HSE06 predicts that rhombohedral Nb2Fe3Co (R-3m) (remark: doubtful) has a lowest zone-center optical phonon frequency (negative if imaginary) of 156.6 cm-1.